According to r²SCAN, wurtz-stannite GaCd2AgSe4 has a powder d_eff of 17.6 pm/V, a maximum second-order NLO coefficient d for co-polarized fundamental and SH waves of 34.6 pm/V and a Miller coefficient of 0.088 pm/V. According to r²SCAN, YCa2SbO6 (#148) has a Ca root mean square displacement (1D RMSD) at 0 K of 0.051 Å, an Y root mean square displacement (1D RMSD) at 0 K of 0.034 Å, a Sb root mean square displacement (1D RMSD) at 0 K of 0.028 Å and an O root mean square displacement (1D RMSD) at 0 K of 0.059 Å. At the r²SCAN+rVV10 level, TiPb15O17 (#25) shows a specific heat at constant volume at 298 K of 0.209 J/(g K). At the r²SCAN+rVV10 level, CH3LaO7S (#78) (remark: without LO-TO splitting) shows a maximum zone-center phonon frequency (no LO-TO splitting) of 3658 cm^-1.